| Formula | Space group | Functional | Remark | E_form [eV/atom] |
|---|---|---|---|---|
| AlHfMgO6Sc | R3 | HSE06 | - | -3.37 |
| Al4V2Y | I4/mmm | r²SCAN | - | -0.40 |
| C26H17F2NO4 | P-1 | HSE06+D3(BJ) | doubtful: it includes the strain energy of another functional's geometry | -0.22 |
| CaPPd | P6_3/mmc | TM | - | -0.95 |
| CaO6Ru2Sr | P4/mmm | SevenNet-0 (machine-learned potential) | - | -1.73 |
| Cu2HgSc3 | P4/mmm | r2SCAN+SOC | - | -0.39 |
| As3Ga7P4 | R3m | r²SCAN | - | -0.48 |
| Ca2Ir3Sn | R-3m | HSE06 | doubtful: it includes the strain energy of another functional's geometry | -0.51 |
| AlCoIrTi | F-43m | RPA@PBEsol | doubtful: it includes the strain energy of another functional's geometry | -0.79 |
| Pt3Se8W | C2/m | optB88-vdW | doubtful: it includes the strain energy of another functional's geometry | -0.22 |
| Al2Cu3Hf2Rh | P3m1 | BLYP | doubtful: it includes the strain energy of another functional's geometry | -0.47 |
| Mn4Ni5 | I4/m | GGA-PBEsol | - | 0.08 |
| Ga4GdO12Y3 | Pm | r²SCAN | - | -2.99 |
| Al2AuLiSe4 | I-42m | r²SCAN | - | -0.90 |
| Ti3Ga | Cmcm | r2SCAN+rVV10 | - | -0.37 |
| AgRhSe2 | R-3m | GGA-PBEsol | - | -0.18 |
| Co4Ni3Pt | P2/m | GGA-PBEsol | - | 0.01 |
| BaMgPb | P4/nmm | N12 | - | -0.38 |
| O8ScTe2Tl | P-3m1 | MS0 | doubtful: it includes the strain energy of another functional's geometry | -1.50 |
| I6Li2Te | R-3 | r2SCAN+D3(BJ) | - | -0.96 |
| PbHfS3 | R-3 | HSE06 | - | -1.23 |
| LiNiY | Pmma | WC | doubtful: it includes the strain energy of another functional's geometry | -0.20 |
| GaN4Sc2Y | Cm | optB88-vdW | doubtful: it includes the strain energy of another functional's geometry | -1.76 |
| SrLaGaO4 | I4mm | WC | - | -2.91 |